First-principles data

Sn2Ni2CuAg3 in Pm, No. 6, uniaxial [001] strain of +2% / PBEsol / strain energy: 1.824 meV atom⁻¹ / axial stress under uniaxial loading (tensile positive): 1.894 GPa